DFT results

| Compound | Functional | Remark | Result |
|---|---|---|---|
| Si0.87Ca0.13O0.48N0.93 glass | r2SCAN meta-GGA | a learned potential made the glass | static k value 7.76 |
| amorphous Fe63Si19Ta18 | r2SCAN meta-GGA | a learned potential made the glass | gravimetric density 9.402 g/cc; mean coordination number (MCN) 12.5; avg. bond length 2.640 angstrom; per-atom formation energy -0.0619 eV atom⁻¹ |
| Te40Se31As29 glass | r2SCAN with HSE06's shift | a learned potential made the glass | refractive index at 1550 nm 3.876 |
| SiO0.46N1.03 glass | r2SCAN+rVV10 | a learned potential made the glass | gravimetric density 2.831 g/cc; tensile modulus 193 GPa; average cation coordination number 4.00; avg. bond length 1.714 angstrom; per-atom formation energy -1.56 eV atom⁻¹ |
| B2O3-MgO-SiO2-P2O5 glass (molar ratio 28.3:33.1:29:9.7) | r2SCAN+rVV10 | a learned potential made the glass | gravimetric density 2.388 g/cc; tensile modulus 61.6 GPa; average cation coordination number 3.82; avg. bond length 1.642 angstrom; per-atom formation energy -2.70 eV atom⁻¹ |
| Se43Ge38As19 glass | r2SCAN with HSE06's shift | a learned potential made the glass | refractive index at 1550 nm 3.373 |
| amorphous Si58Mg33Y9 oxynitride with 20% N | r2SCAN with HSE06's shift | a learned potential made the glass | theoretical optical band gap E_g from the Tauc plot 5.34 eV; refractive index at 633 nm 1.717 |
| ZnO-Ga2O3-SiO2 glass (molar ratio 58.7:25:16.2) | r2SCAN meta-GGA | a learned potential made the glass | static k value 10.6 |
| In2O3-ZnO-MgO glass (molar ratio 65.3:24.8:9.9) | r2SCAN+rVV10 | a learned potential made the glass | gravimetric density 6.452 g/cc; tensile modulus 97.5 GPa; average cation coordination number 5.24; avg. bond length 2.129 angstrom; per-atom formation energy -1.78 eV atom⁻¹ |
| Ge44Te24S18Se14 glass | r2SCAN+rVV10 | a learned potential made the glass | gravimetric density 4.674 g/cc; tensile modulus 28.1 GPa; mean coordination number (MCN) 2.85; avg. bond length 2.499 angstrom; per-atom formation energy -0.0883 eV atom⁻¹ |
| Se54As31Sb15 glass | r2SCAN+rVV10 | a learned potential made the glass | gravimetric density 4.768 g/cc; tensile modulus 15.9 GPa; mean coordination number (MCN) 2.49; avg. bond length 2.512 angstrom; per-atom formation energy -0.0789 eV atom⁻¹ |
| Te64S22Ge14 glass | r2SCAN with HSE06's shift | a learned potential made the glass | refractive index at 1550 nm 3.866 |
| Se59S20Ge13Sb8 glass | r2SCAN+rVV10 | a learned potential made the glass | gravimetric density 4.006 g/cc; tensile modulus 13.9 GPa; mean coordination number (MCN) 2.36; avg. bond length 2.378 angstrom; per-atom formation energy -0.0838 eV atom⁻¹ |
| Te53Ge25Ga22 glass | r2SCAN with HSE06's shift | a learned potential made the glass | refractive index at 1550 nm 3.889 |
| Al0.64Si0.24B0.12O1.24N0.25 glass | r2SCAN meta-GGA | a learned potential made the glass | static k value 6.95 |
| non-crystalline Fe63Si20P17 | r2SCAN meta-GGA | a learned potential made the glass | gravimetric density 6.536 g/cc; mean coordination number (MCN) 11.5; avg. bond length 2.532 angstrom; per-atom formation energy -0.131 eV atom⁻¹ |